Simulation summary

crystal, symmetry, functional, remark, result
CsH3P2O7·H2O, "P-1, No. 2", r²SCAN shifted to the HSE06 gap, -, onset of direct absorption at 1 per μm 8.20 eV; computed onset above band gap 0.56 eV; onset of direct absorption at 10 per μm 9.47 eV; direct absorption at 589 nm 0.00 per μm; efficiency of an ideal solar cell 0.5 μm thick by direct absorption 0.0 %
Na3RaAs2, "Immm, No. 71", r²SCAN+rVV10 shifted to the HSE06 gap, -, computed onset above band gap 0.09 eV; onset of direct absorption at 10 per μm 1.77 eV; direct absorption at 589 nm 16 per μm; efficiency of an ideal solar cell 0.5 μm thick by direct absorption 30.6 %
NH4VO2(SO4)·3H2O, P21, r²SCAN+rVV10 shifted to the HSE06 gap, -, refractive index at long wavelengths 1.69; electronic permittivity 2.85; refractive index at 589 nm 1.71; birefringence at long wavelengths 0.117; birefringence at 589 nm 0.126; Abbe number 35
PdAg3, "Pmmn, No. 59", r2SCAN, -, volume 17 Å³ per atom
CoIn6Sn2, P-62m, r2SCAN, -, "electrons per atom (filled shells, Sn 5s) 1.4; band centre from the Fermi level (filled shells, Sn 5s) -7.00 eV; electrons per atom (filled shells, Sn 5p) 2.6; band centre from the Fermi level (filled shells, Sn 5p) -2.99 eV"
Hf2Cr4Ge3C3, "C2/c, No. 15", r2SCAN, -, "band centre from the Fermi level (filled shells, Ge 4p) -4.03 eV; electrons per atom (filled shells, C 2p) 3.3; band centre from the Fermi level (filled shells, C 2p) -4.52 eV"
Au2Al2Sn, I4/mmm, r2SCAN, -, interband ε2 (3 eV) 10; interband ε2 (5 eV) 4.2
Sr3GeO, "Pnma, No. 62", HSE06, -, computed least direct gap 0.73 eV; computed band gap with spin-orbit coupling 0.70 eV
BaSr8, "C2/m, No. 12", r2SCAN, -, mean Bader basin volume (Ba) 53.1 Å³; mean Bader basin volume (Sr) 57.1 Å³
Mg2TaAlB8, "P6/mmm, No. 191", r2SCAN, -, volume 9 Å³ per atom
CaNiIr2Al4, "R-3m, No. 166", r2SCAN, -, interband ε2 (0.5 eV) 57; interband ε2 (0.75 eV) 32; interband ε2 (1 eV) 19; interband ε2 (1.25 eV) 21; interband ε2 (1.5 eV) 22; interband ε2 (2 eV) 17
Sr3Ca5Mn4Fe4O24, "Cm, No. 8", r²SCAN+U, -, energy of formation -2.4 eV per atom
W5O11(PO4)2, P21, r²SCAN+U, -, magnetisation 0.008 T; spin polarisation at Fermi level 18 %
Er2Ni2Pb, "Cmmm, No. 65", r2SCAN, 4f levels left out, computed band gap 0.0 eV
Fr2KI3, "P-3m1, No. 164", r²SCAN+rVV10, -, hole mass (in the ab plane) 4.2 m_e; hole mass (along c) 4.1 m_e
Y2Ir12Si7, "P-3, No. 147", r2SCAN, -, mean Bader basin volume (Y) 13.7 Å³; mean Bader basin volume (Ir) 19.1 Å³; mean Bader basin volume (Si) 8.3 Å³
Mg2Ga2Te5, "P-3m1, No. 164", r²SCAN+rVV10, -, gap slope with pressure 76.3 meV/GPa; computed gap slope with log volume -2.37 eV; computed least direct gap slope with log volume -2.33 eV; hydrostatic bulk modulus 31.1 GPa
NaCa3Mg3FeSi8O24, "P2, No. 3", r²SCAN+U, -, energy above hull 0.0 meV/atom; density 3.34 g/cm³
Sc8CN3, "R-3m, No. 166", r2SCAN, -, resistivity times mean free path along worst axis 54.4 ×10⁻¹⁶ Ω m²
CaAuZn2Ga, "Imm2, No. 44", r2SCAN, -, interband ε2 (3 eV) 6.3; interband ε2 (5 eV) 5.5
Fr2GaAlSe4, "C2, No. 5", r²SCAN+rVV10 shifted to the HSE06 gap, -, refractive index at 589 nm (perpendicular to the bc plane) 2.13; refractive index at 589 nm (along b) 2.14; refractive index at 589 nm (along c) 2.24
NiPdGe2, "Pmc21, No. 26", r2SCAN, -, mean interband ε2 from 800 to 2500 nm 30
La2S3, "P21/m, No. 11", r²SCAN+rVV10, -, mean Bader charge (La) 1.93 e; mean Bader charge (S) -1.29 e
Na5AuO2(CO3), "Pmm2, No. 25", r2SCAN, -, nearest neighbours (C–O) 1.29 Å; nearest neighbours (Au–O) 2.00 Å; nearest neighbours (Na–O) 2.22 Å